First-principles data

At the r2SCAN level, ZnMgGe₂O₆ (C2/c) shows a rms displacement at 298 K (Mg, a) of 0.079 Å, a rms displacement at 298 K (Mg, b) of 0.076 Å, a rms displacement at 298 K (Mg, c) of 0.072 Å, a rms displacement at 298 K (Zn, a) of 0.100 Å, a rms displacement at 298 K (Zn, b) of 0.087 Å and a rms displacement at 298 K (Zn, c) of 0.078 Å.
At the HSE06 with spin–orbit coupling level, holes in monazite-type thorium(IV) silicate shows a Seebeck coefficient at 300 K (doping 1e+18 per cm³) of 628 μV/K, a Seebeck coefficient at 300 K (doping 1e+19 per cm³) of 430 μV/K, a Seebeck coefficient at 300 K (doping 1e+20 per cm³) of 237 μV/K and a Seebeck coefficient at 300 K (doping 1e+21 per cm³) of 75 μV/K.
According to r2SCAN, RuLaCa₂O₆ (Pc) (at 600 K) has a lattice thermal conductivity (a) of 1.4 W/(m K), a lattice thermal conductivity (b) of 1.4 W/(m K) and a lattice thermal conductivity (c) of 1.4 W/(m K).
At the r2SCAN with spin–orbit coupling level, holes in B20 rhodium monogermanide (P2₁3) (remark: The undoped crystal's own electrons and holes change the coefficient by 10 μV/K or more up to 10²¹ per cm³ at 300 K, up to 10²¹ at 600 K and up to 10²¹ at 900 K, and the second set's often at heavier doping and lower temperature too. Those values hang on the overlap, and on giving electrons and holes the same relaxation time. HSE06 gives these bands no gap) shows a Seebeck coefficient at 900 K (doping 1e+18 per cm³) of 19 μV/K, a Seebeck coefficient at 900 K (doping 1e+19 per cm³) of 20 μV/K, a Seebeck coefficient at 900 K (doping 1e+20 per cm³) of 23 μV/K and a Seebeck coefficient at 900 K (doping 1e+21 per cm³) of 46 μV/K.
According to r2SCAN, orthorhombic MgSiN2 (Pna21) has a largest longitudinal e of 1.43 C/m², a largest longitudinal d of 5.9 pC/N, a largest shear d of 8.1 pC/N, a size of hydrostatic d of 0.6 pC/N, a largest longitudinal g of 61.8 mV m/N and a largest thickness coupling k2 of 6.8 %.
According to r2SCAN with spin–orbit coupling, holes in Nb₂SrBa₃O₉ (P6₃/mmc) has a Seebeck coefficient at 900 K (doping 1e+18 per cm³) of 778 μV/K, a Seebeck coefficient at 900 K (doping 1e+19 per cm³) of 580 μV/K, a Seebeck coefficient at 900 K (doping 1e+20 per cm³) of 383 μV/K and a Seebeck coefficient at 900 K (doping 1e+21 per cm³) of 195 μV/K.
According to r2SCAN, SnZnBaF₆ (P3) has a mean phonon frequency (Ba) of 96 cm-1, a mean phonon frequency (Zn) of 185 cm-1, a mean phonon frequency (Sn) of 112 cm-1 and a mean phonon frequency (F) of 240 cm-1.
According to r2SCAN with spin–orbit coupling, electrons in CaTiB₂O₆ (R-3) (remark: The electrons are so heavy that they may hop rather than move in bands, which the calculation assumes) has a highest power factor over relaxation time (300 K) of 17 ×10¹⁰ W/(m K² s), a highest power factor over relaxation time (600 K) of 14 ×10¹⁰ W/(m K² s) and a highest power factor over relaxation time (900 K) of 12 ×10¹⁰ W/(m K² s).